First-principles data

We ran r2SCAN+rVV10 on trigonal magnesium tellurite in P-31c and found that its shear modulus is 29 GPa and its elastic modulus (E) is 69 GPa.
We ran r²SCAN on cubic Mn2NbSn in Fm-3m and found that its B0 is 115 GPa.
When hexagonal TiB4 in P63/mmc is calculated with r²SCAN, the calculated band gap Eg is 0.18 eV.
When triclinic BiRuO5 in P1 is calculated with r2SCAN+rVV10, the theoretical density is 7.45 g/cc, the decomposition energy (negative if stable) is 171 meV atom⁻¹ and the cohesive energy (E_coh) is 4.26 eV atom⁻¹.
We ran r²SCAN on La3MoO6 in C2/m and found that its calculated minimum direct band gap is 1.00 eV.
When monoclinic La(ClO2)(SO4) in P21/c (non-spin-polarized) is calculated with r2SCAN+rVV10, the theoretical density is 4.02 g/cc and the cohesive energy (E_coh) is 4.69 eV atom⁻¹.
When triclinic AlHf2O3 in P-1 is calculated with r²SCAN, the ΔHf is -2.87 eV atom⁻¹.
We ran GGA-PBEsol on trigonal FeMo4S8 in P3m1 and found that its net magnetic moment μ is 0.00 Bohr magnetons per atom.
When the (103) facet of tetragonal Ni3Pd2Cu in P4/mmm is calculated with r²SCAN, the electron work function is 4.80 eV.
We ran r²SCAN on the (010) surface of Mo2Re2H3 in Pbam and found that its electron work function is 4.22 eV.
When ZnNiRuO4 in P4122 is calculated with r2SCAN+U, the B0 is 187 GPa.
We ran r2SCAN, by a search for non-collinear orders on monoclinic KBa2SrCrTiRu2O12 in P21/m and found that its total magnetization from a noncollinear calculation is 0.00 μB per formula unit.
We ran r2SCAN+rVV10 on triclinic SnWO3 in P-1 and found that its ΔHf is -1.80 eV atom⁻¹.
When orthorhombic Y2GaP3 in Imm2 is calculated with r2SCAN+rVV10, the mean atomic volume is 22.0 Å^3/atom.
When orthorhombic Nb7Ge in Cmcm is calculated with r²SCAN, the mean atomic volume is 17.9 Å^3/atom.
When monoclinic Fe3GaO6 in P21/c is calculated with r2SCAN+U, the net magnetic moment μ is 0.00 Bohr magnetons per atom.